First-principles data

With HSE06, we obtain for ZnPd3O7 (P-1) a calculated band-gap energy of 2.39 eV.

With Boltzmann equation in PET-OMat, on a structure that the potential relaxed and DFT didn't, we obtain for AgFeGe2O6 (C2/c) (temperature: 300) an isotropic average of the lattice thermal conductivity κ_l at 300 K from MLP-based BTE calculations of 1.96 W/m-K, a MLIP-BTE lattice thermal conductivity κ_L in the best-conducting direction at 300 K of 2.20 W/m-K, a lowest directional lattice thermal conductivity at 300 K from the Boltzmann transport equation with a machine-learning interatomic potential of 1.65 W/m-K, a ratio of largest to smallest principal lattice thermal conductivity at 300 K from the phonon Boltzmann equation with a machine-learnt potential of 1.34, a Tr(κ_L)/3 of the isotope-pure crystal at 300 K from the phonon Boltzmann equation with an ML interatomic potential of 1.96 W/m-K and an average phonon linewidth as a percentage of frequency at 300 K from a BTE calculation with a machine learning potential (MLP) of 3.76 %.